DFT results

compound, space group, case, functional, remark, result
interstitial O near the interface of orthorhombic Hf0.5Zr0.5O2(100) on amorphous SiO2, -, "4.4 Å into the amorphous SiO2 from interface 1, bonded to 2 Si at charge 0, bonded to 2 Si at charge -2", TASK, one site in one model; the defect moves or rebonds away from this site; not converged with the cell's size; its depth differs with its charge; the same calculation in HSE06 missed its lab check, effective correlation energy U (charge -1) 2.47 eV
"hydroxylated monoclinic HfO₂(1̄11) surface carrying 2.3 terminal and 2.3 bridging OH per nm², modified by Cl substitution of OH at 3.1 per nm²", -, "recoil ejection of HfCl from the surface, single trajectory, E_recoil = 24.47 eV, HfCl with its bridging ligands kicked collectively along the outward normal, 6 Hf–O + 1 Hf–Cl + 1 Cl–Hf bonds to the surface, Hf depth 2.51 Å below the top atom, cell area 1.31 nm², 0 K", r²SCAN molecular dynamics, -, gain in potential energy (at 11.8 fs) 1.87 eV; gain in potential energy (at 22.3 fs) 3.76 eV; gain in potential energy (at 35.8 fs) 5.45 eV; gain in potential energy (at 47.8 fs) 6.92 eV; gain in potential energy (at 62.8 fs) 8.20 eV; gain in potential energy (at 77.8 fs) 8.86 eV
α-cristobalite SiO2(101) with 4.9 single silanols per nm², -, "reaction O-SiH2(NEt2)* + N2H4 → O-SiH2(NHNH2)* + HNEt2 (co-reactant's ligand exchange; following O-H* + SiH2(NEt2)2 → O-SiH2(NEt2)* + HNEt2; the grafted Si is bonded to one O of the surface), 1.63 nm² cell", RPBE//r²SCAN+rVV10, r2SCAN+rVV10 missed its lab check on barriers; a higher saddle may lie on the way; the by-product is still bonded, reverse barrier (from the adsorbed products) 0.10 eV
cubic ZnTe, F4̄3m, "decohesion between adjacent (111) planes, cleaved between atomic layers 2.65 Å apart, one surface Zn-terminated and the other Te-terminated", r²SCAN, -, traction (at a rigid opening of 1.05 Å) 9.17 GPa; traction (at a rigid opening of 1.4 Å) 7.30 GPa; traction (at a rigid opening of 1.9 Å) 4.57 GPa; traction (at a rigid opening of 2.6 Å) 2.02 GPa; traction (at a rigid opening of 3.6 Å) 0.59 GPa
"MFM capacitor at V = 0 (film: Pca21 HfO₂ (001), both electrodes: Mo (110))", -, "8 cation planes thick, bcc Mo strained to fit the film, abrupt single-domain model, polarization counted from cubic fluorite, with 1/2 O added for each outermost cation at its top interface, at the top electrode", RPBE on r²SCAN+rVV10 geometries, the same calculation in r2SCAN+rVV10 missed its lab check; includes any change in the interface's bonding, change in the electron barrier on polarization switching (pointing away from the electrode minus toward it) 0.08 eV
cyclo[C(CHO)CHCHCHCH]_ads → cyclo[C(CO)CHCHCHCH]_ads + H_ads at the iridium (100) surface, -, -, optB88-vdW//rev-vdW-DF2, the same calculation in rev-vdW-DF2 missed its lab check, activation barrier from the adsorbed reactant 0.76 eV
Si–Si scission by aqueous N(CH₃)₄⁺/OH⁻ in SiH(SiH₃)F-SiH₃ (Si cluster model), -, "microsolvated by 3 additional H2O, c(preassociated etchant) = 1 mol/L, associative path", ωB97M-V/SMD//B3LYP-D4, this method missed its lab check, "Gibbs energy of the reactant complex relative to the separated reactants (25 °C) 30.1 kJ/mol; Gibbs energy of the intermediate relative to the separated reactants (adduct, 25 °C) -27.7 kJ/mol; Gibbs energy of the second transition state relative to the separated reactants (Si-Si breaks and H transfer, 25 °C) 3.0 kJ/mol; Gibbs energy of the product complex relative to the separated reactants (25 °C) -120.7 kJ/mol"
AlN, -, "Ge(Al)-C(N), charge -2, atom: C with 3 Al at 1.92 to 1.93 Å and 1 Ge at 1.96 Å, part of the defect", PBEsol ΔSCF on r²SCAN geometries, such values missed their lab check, core-level C 1s binding-energy shift (relative to C on N's site at charge -1) 0.27 eV
GaN, -, "Hᵢ-Ca(Ga), charge +1, spin 1/2, about C1 symmetry, nucleus: N with 3 Ga at 1.96 to 1.98 Å and 1 Ca at 2.28 Å, with the most spin", r²SCAN on HSE06 geometries, -, quadrupole coupling eQVzz/h of ¹⁴N 1.88 MHz; net spin on the atom (in its Voronoi cell) 0.531 electrons
cubic Mo₃Si, Pm3̄n, vanadium at an interstitial site, RPBE on r²SCAN geometries, not checked against measurements, solution energy (against bulk V) 5.91 eV
bare buckled-dimer Si(100)-p(2×2) surface, -, "band of the antisymmetric Si-C stretch of CH3 bonded to Si (mixed with the rock of CH3 bonded to Si; the lower in wavenumber of 2 such; one mode per cell) at the reacting site after the step SiMe3Cl → SiMe3* + Cl*, lateral cell size 1.2 nm²", rev-vdW-DF2, the product may have lower forms, mean length of the stretching bonds 1.887 Å
the second intermediate in the aqueous cleavage of the Si-N bond of SiF3-N(CH3)2 (a cluster model of SiCN) by water, -, "3 further explicit waters, in pure water, associative path; at this point: adduct", B3LYP-D4/C-PCM, -, Si-N distance (bond to the leaving group) 1.756 Å; Si-O distance (new bond) 1.703 Å; angle between the new bond and the bond to the leaving group 120 degrees
dissociation Si₃H₈* → SiH₃SiHSiH₃* + H* on the mixed Ru/Si-terminated RuSi(110) surface (CsCl structure) precovered with 2.1 tmm per nm², -, "0.97 nm² cell, tmm: trimethylenemethane", harmonic transition-state theory on rev-vdW-DF2, "this method missed its lab check on clean surfaces' barriers; the surface itself rearranges; a bond is so stretched that an adsorbate may be little more than its pieces; the layer rearranges into a higher form than its reference, and a lower one may exist; the barrier may be far too high, as the path may not begin at the reactant's lowest pose", "log10 of the backward rate constant in s⁻¹ (300 °C, per site at unit coverages) 6.8"
perovskite CaTiO3 with 4 Na for Ca and 4 Ta for Ti in 8 formula units, -, "one quasi-random cell, stress-free, space group P1, pseudocubic axes a ≤ b ≤ c", r²SCAN+rVV10, not checked against measurements; the perovskite cell's tilts and polarity may come from its cation order; includes local shifts around the defects, mean polar displacement of Ti along a 0.003 Å; mean polar displacement of Ti along b 0.023 Å; mean polar displacement of Ti along c 0.085 Å
hydroxylated wurtzite ZnO(0001) (5.6 bridging OH/nm²), -, "band of the rock of CH3 bonded to Si (the 3rd highest in wavenumber of 3 such; one mode per cell) at the reacting site after the step O-H* + SiMe3(NMe2) → O-SiMe3* + HNMe2, lateral cell size 1.1 nm²", PBEsol, not checked against measurements; the slab has an unscreened polarization field; the product may have lower forms, "infrared intensity (per cell, field normal to the surface) 0.0 km/mol"
m-phase HfO₂(001) contacted on both sides by Ti₃AlC(001), -, O atom (bonded to 1 Al at 1.86 Å and 2 Hf at 2.03 to 2.08 Å; 3.1 Å from the defect's centre; 2.0 Å into the monoclinic HfO2(001) from the electrode's outer plane) at Si on Ti's site (in the electrode's outer plane) in a stack, r²SCAN ΔSCF, atoms' shifts narrowly missed their lab check; one small model of the interface; atoms move off their sites; the stack's own moments are left out; the shift's zero is unsure by a few tenths of an eV, core-level O 1s binding-energy shift (relative to the mean line 3 to 5.5 Å from the metal in the monoclinic HfO2(001) without the defect) -0.62 eV